DFT results

| Crystal | Space group | Case | Functional | Remark | Near-Fermi-level density of states (DOS, window half-width ≈ 0.2 eV) [states/eV per atom] |
|---|---|---|---|---|---|
| monoclinic Ca4IrZn | C2/c | (001) surface, 8.2 Å film | r2SCAN | - | 0.825 |
| Nb2RhAl3 | P63/mmc | (10-10) surface, 9.0 Å film | HSE06 | - | 0.352 |
| tetragonal Sn3Te | P4/mmm | (110) surface, 12.3 Å film | HSE06 | doubtful | 0.395 |
| monoclinic W6Ag | C2/m | (100) surface, 9.4 Å film | PBEsol | - | 0.751 |